First-principles data

compound & space group & case & theory & remark & result \\
\hline
Al1 Co2 W1 & P4/mmm, no. 123 & - & DFT-r2SCAN & - & lattice constant a 2.705 Å; lattice constant c 6.560 Å \\
Al4 O7 Sr1 & C2/c, no. 15 & Ni dopant on an Al site (site 1 of 2), 1 in 8 & PBEsol+U & - & calculated gap between filled and empty levels 1.127 eV \\
Ga5 In4 Zn1 & P1, no. 1 & Cd dopant on a Ga site (site 1 of 5), 1 in 15 & DFT-PBEsol & - & substitution energy 0.26 eV \\
TiIr2 & C2/m & Pt substituting for Ir (next to 7 Ir and 5 Ti), 1 in 24 & r2SCAN+rVV10 & doubtful: it includes the strain energy of another functional's geometry & substitution energy -0.28 eV \\